When Bi3Mn2SbSeS7 (space group #8) is calculated with PBEsol+U, on the structure from r2SCAN+rVV10, the optical dielectric constant is 12.26.
When ZnSiN2 (space group #26) is calculated with HSE06, the optical dielectric constant is 4.62, the min. optical phonon freq. (Γ point) is 133 cm-1 and the wavenumber of the highest vibrational mode at the Brillouin zone center with TO–LO splitting is 1036 cm-1.
We ran HSE06 on Lu2MgGeO6 (space group #14) and found that its optical dielectric constant is 3.76, its min. optical phonon freq. (Γ point) is 82 cm-1 and its wavenumber of the highest vibrational mode at the Brillouin zone center with TO–LO splitting is 708 cm-1.
We ran r2SCAN on A-type Y2O3 and found that its optical dielectric constant is 4.11, its min. optical phonon freq. (Γ point) is 141 cm-1 and its wavenumber of the highest vibrational mode at the Brillouin zone center with TO–LO splitting is 650 cm-1. Experiment gives Y2O3 (Ia-3) an electronic permittivity of 3.7 (from n squared).